Computed values

Calculations on perovskite CaTiO3 with 1 La for Ca and 1 K for Ca in 8 formula units (lowest arrangement found, stress-free, space group R3, pseudocubic axes a ≤ b ≤ c) with DFT-LDA (remark: not checked against measurements; the perovskite cell's tilts and polarity may come from its cation order) yield an average bond angle at the anions bridging octahedra of 156.2 deg.
Calculations on Na migration by the vacancy mechanism in HfC [Fm-3m] (on Hf's site, paired with a vacancy of Hf) with optB86b-vdW on r²SCAN geometries (remark: not checked against measurements) yield a solute–vacancy binding energy (positive = attractive) of 2.56 eV.
Calculations on the etch step (*Ge)2GeF2 + HCl(g) → (*Ge)GeClF2 + *GeH (HCl breaking the Ge-Ge back bond; once the site has reacted with 1 HF) on (111) surface of germanium with every outermost atom terminated by a single hydrogen atom (supercell cross-section 1.25 nm²) with HSE06-D3(BJ)//r²SCAN+rVV10 (remark: r2SCAN+rVV10 missed its lab check on barriers) yield a ΔE‡ relative to the adsorbed reactants of 1.78 eV, an ETS (relative to separated reactants) of 1.46 eV and an Ea,rev of 1.60 eV.
With hybrid DFT (HSE06), we obtain for a defect pair of Ga-site Fe and Ga-site Ge (Fe_Ga–Ge_Ga) in wurtzite GaN (charge +1, spin 5/2, about Cs symmetry, nucleus: Ge with 4 N at 1.88 Å, part of the defect, 3.2 Å from the atom with the most spin) (remark: the isotropic part lacks core polarization) a ⁷³Ge isotropic HF parameter a of -0.96 MHz and a uniaxial part (A∥ − A_iso)/2 of the Ge-73 hyperfine tensor of -0.14 MHz.